Calculated properties

VHfSb (space group I4/mmm) | r²SCAN | ΔH$_f$: -0.41 eV per atom
Cs2WBr4I2 (space group I4/mmm) | SevenNet-l3i5 (machine-learned potential) | ΔH$_f$: -1.10 eV per atom
TaTiO$_4$ (space group P2$_1$/c) | PBEsol | ΔH$_f$: -2.95 eV per atom
CdMgGe (space group F-43m) | HSE06 | ΔH$_f$: -0.12 eV per atom
Pd5Bi (space group Cmme) | MACE-MPA-0 (machine-learned potential) | ΔH$_f$: -0.20 eV per atom
Sc$_5$SiS$_4$ (space group I4/m) | HSE06 | ΔH$_f$: -1.83 eV per atom
Mg$_2$NbZr$_3$C$_2$ (space group P-6m2) | HSE06 (remark: doubtful: it includes the strain energy of another functional's geometry) | ΔH$_f$: -0.51 eV per atom
GaPt$_2$Sc$_3$ (space group Immm) | PBEsol | ΔH$_f$: -1.04 eV per atom
AuCoS2 (space group C2/c) | vdW-DF2 (remark: doubtful: it includes the strain energy of another functional's geometry) | ΔH$_f$: -0.26 eV per atom
Co$_2$Fe$_2$Si (space group R-3m) | RPA@PBEsol (remark: doubtful: it includes the strain energy of another functional's geometry) | ΔH$_f$: -0.22 eV per atom
Ga$_2$Cu$_2$S$_3$Te (space group C2) | MACE-MPA-0 (machine-learned potential) | ΔH$_f$: -0.47 eV per atom
MnCuRb$_2$Cl$_6$ (space group P-3m1) | LDA (remark: doubtful: it includes the strain energy of another functional's geometry) | ΔH$_f$: -1.39 eV per atom
CuTa2O6 (space group P-421m) | SevenNet-l3i5 (machine-learned potential) | ΔH$_f$: -2.28 eV per atom
Bi$_2$SnCu (space group I-42d) | r²SCAN | ΔH$_f$: 0.20 eV per atom
GaScY$_2$N$_4$ (space group Cmmm) | HSE06 | ΔH$_f$: -1.34 eV per atom
SnIr$_7$ (space group Fm-3m) | OFR2 | ΔH$_f$: 0.02 eV per atom